{"compound": "otherwise H-covered Si(001)-2×1", "system": "gain peak (mostly the Si-H stretch of SiH bonded to B and two Si) in the infrared difference spectrum (after less before, reacting groups only, field normal to the surface, 20 cm-1 line width) of the step BH3(g) → BH2* + H* (at the two atoms of one dimer (bare Si and bare Ge)), 2.4 nm² cell", "method": "r2SCAN+rVV10", "remark": "the product may have lower forms", "ν̃_harm [1/cm]": 2111}
{"compound": "amorphous SiO2 with 4.1 OH per nm²", "system": "band of the Si-O stretch of OH bonded to Si (mixed with the motion of the slab's own bonds; bend of OH bonded to Si; 6 modes per cell) at the reacting site before the step O-H* + O-MoCl4* → (O)2MoCl3* + HCl (earlier: MoCl5 binds at O-H and loses Cl as HCl), 1.5 nm² cell", "method": "r2SCAN+rVV10", "remark": "such values missed their lab check in r2SCAN+rVV10; one small patch, and a learned potential made the glass", "intensity-weighted mean harmonic frequency [1/cm]": 998, "harmonic vibrational frequency upon H-to-D isotopic substitution [1/cm]": 969}
{"compound": "gaseous CHCl", "system": "name: chloromethylene", "method": "ωB97X-D3(BJ)", "remark": "a ground state's spin is unsure", "mode 1 harmonic frequency (3 modes sorted low to high) [1/cm]": 856, "mode 2 harmonic frequency (3 modes sorted low to high) [1/cm]": 1092, "mode 3 harmonic frequency (3 modes sorted low to high) [1/cm]": 2980}
{"compound": "hydroxyl-terminated α-Al₂O₃(0001) (15.3 μ-OH/nm²)", "system": "band of the O-H stretch of weakly hydrogen-bonded OH bonded to two Al and Hf (2 modes per cell) at the reacting site after the step O-H* + O-HfCl3* → (O)2HfCl2* + HCl (earlier: HfCl4 binds at O-H and loses Cl as HCl), cell area 1.4 nm²", "method": "GGA-PBEsol", "remark": "such values missed their lab check in r2SCAN+rVV10; the product may have lower forms", "intensity-weighted mean harmonic frequency [1/cm]": 3510}
{"compound": "β-Si3N4(0001) with 6.0 NH2 and 6.0 NH per nm²", "system": "band of the antisymmetric C-H stretch of CH3 bonded to N (2 modes per cell) at the reacting site after the step N-H* + SiMe3(NMe2) → N-SiMe2(NMe2)* + CH4, 1.5 nm² cell", "method": "rev-vdW-DF2", "remark": "such values missed their lab check in r2SCAN+rVV10; the product may have lower forms", "intensity-weighted mean harmonic frequency [1/cm]": 3019}
{"compound": "hydroxylated monoclinic HfO2(-111), with 2.3 terminal OH and 2.3 bridging OH per nm²", "system": "band of the rock of CH3 bonded to Si (mixed with the antisymmetric Si-C stretch of CH3 bonded to Si; the 3rd highest in wavenumber of 3 such; 3 modes per cell) at the reacting site after the step O-H* + SiMe3Cl → O-SiMe3* + HCl, 1.3 nm² cell", "method": "GGA-PBEsol", "remark": "such values missed their lab check in r2SCAN+rVV10; the product may have lower forms", "intensity-weighted mean harmonic frequency [1/cm]": 657}
{"compound": "InGaZnO₄ (indium gallium zinc oxide)", "space_group": "#10", "system": "Si_Ga–V_Zn center, Ga and Zn ordered in rows, charge -1, C1 symmetry, local vibrational mode: the highest of 4, mainly a stretch of O-Si", "method": "PBEsol at r2SCAN's lattice", "remark": "its lab check passed, but had no case like this", "ν_harm [1/cm]": 923}
{"compound": "4H-carborundum", "system": "Nᵢ defect, 4H polytype, charge 0, Cs symmetry, local vibrational mode: the 2nd highest of 4, mostly of atoms other than the defect's N", "method": "HSE06 at r2SCAN's lattice", "ν_harm [1/cm]": 1057}